Calculated properties

At the r2SCAN molecular dynamics level, one impact of a neutral 5 eV Cl atom on single-layer WS2 (along the surface normal, projectile path 0.49 Å from S at the top and 1.42 Å from W 1.6 Å down from the top, 0 K slab, depths from the highest atom of the host, negative above it) (remark: one trajectory, not a mean) shows a projectile depth in the 1.3 fs snapshot of -3.68 Å, a projectile depth in the 13 fs snapshot of -3.05 Å, a projectile depth in the 24.4 fs snapshot of -2.42 Å, a projectile depth in the 36.1 fs snapshot of -1.79 Å, a projectile depth in the 44.6 fs snapshot of -1.46 Å and a projectile depth in the 70.2 fs snapshot of -1.41 Å.

At the r2SCAN molecular dynamics level, one impact of a neutral 25 eV Ar atom on rearranged form of bare β-Si3N4(0001) (incident along the normal, on a line that passes 1.78 Å from N 0.8 Å below the top and 0.46 Å from Si 1.9 Å below the top, slab at 0 K, depths below the host's highest atom, negative above it) (remark: one trajectory, not a mean) shows a projectile depth in the 42.3 fs snapshot of 0.73 Å, a projectile depth in the 58.6 fs snapshot of 0.37 Å, a projectile depth in the 74.4 fs snapshot of -0.17 Å, a projectile depth in the 89.1 fs snapshot of -0.77 Å, a projectile depth in the 117 fs snapshot of -2.01 Å and a projectile depth in the 130.8 fs snapshot of -2.64 Å.

According to r2SCAN molecular dynamics, one impact of a neutral 5 eV Cl atom on Si(100)-(2×1) surface with all dimers doubly occupied by Cl (one per dimer atom) (0° incidence, line of flight 1.91 Å from Si located 1.2 Å under the top and 0.14 Å from Si located 2.5 Å under the top, surface temperature 0 K, depths relative to the host's highest atom, below positive) (remark: one trajectory, not a mean) has a projectile depth in the 1.3 fs snapshot of -4.57 Å, a projectile depth in the 13 fs snapshot of -3.94 Å, a projectile depth in the 24.9 fs snapshot of -3.31 Å, a projectile depth in the 37.2 fs snapshot of -2.68 Å, a projectile depth in the 50 fs snapshot of -2.05 Å and a projectile depth in the 62.9 fs snapshot of -1.42 Å.

According to r2SCAN molecular dynamics, one impact of a neutral 25 eV Ar atom on aminated monoclinic HfO2(001), with 3.8 bridging NH2 and 3.8 bridging OH per nm² (incident along the normal, aimed at a point 0.1 Å from the highest Hf atom, on a line that passes 1.90 Å from H 1.2 Å above the top and 1.82 Å from N 0.4 Å above the top, slab at 0 K, depths below the host's highest atom, negative above it) (remark: one trajectory, not a mean) has a projectile depth in the 37.6 fs snapshot of -0.72 Å, a projectile depth in the 46.6 fs snapshot of -1.20 Å, a projectile depth in the 55.6 fs snapshot of -1.73 Å, a projectile depth in the 64.6 fs snapshot of -2.27 Å, a projectile depth in the 73.6 fs snapshot of -2.81 Å and a projectile depth in the 82 fs snapshot of -3.32 Å.